DFT results

We ran HISS on MnAu2Ag6 [P-1] and found that its density of states within about 0.4 eV of the Fermi energy is 0.228 states/eV per atom, its spin polarization ratio near the Fermi energy is -5.60 % and its maximum local spin moment is 4.625 Bohr magnetons.
We ran r²SCAN-L on Co substituting for Pt in NbPtSi [Pnma] (12.5% Co) and found that its density of states within about 0.4 eV of the Fermi energy is 0.563 states/eV per atom.